DFT results

At the r2SCAN level, Ga₄Al₃As₆Sb in #8 shows a calculated widest gap near the Fermi level of 0.362 eV and a calculated gap between filled and empty levels of 0.362 eV.
At the HSE06 level, CuPSe in #62 (remark: doubtful: it includes the strain energy of another functional's geometry) shows a formation energy of -0.20 eV/atom.
At the vdW-DF2 level, TaMn₂B₄(0 1 0) in #71 (7.8 Å film) shows a density of states within about 0.2 eV of the Fermi level of 0.494 states/eV per atom, a spin polarisation near the Fermi level of -4.14 % and a largest spin moment on one atom of 2.311 μB.
At the PET-MAD-S 1.6 (machine-learned potential) level, BaRuRhP2 in I-4m2 shows a lowest optical phonon at the zone centre (negative if imaginary) of 71.63 cm⁻¹.
According to r2SCAN, neutral antisite aluminum on the zinc sublattice in Ag₃Zn₃Al in #176 (28-atom cell, from the pure elements) (remark: doubtful) has a formation energy of 0.13 eV.
At the PBEsol level, Fe2Co3PdPt in Cm shows a volume of 12.1 Å³/atom.
According to TASK, Sr2SnP2 in Cmc21 has a calculated band gap of 1.33 eV.
According to r2SCAN+rVV10, neutral antisite cobalt on the niobium sublattice in Nb₂Co₃Cu in #166 (24-atom cell) has a spin polarisation near the Fermi level of -3.91 % and a largest spin moment on one atom of 1.759 μB.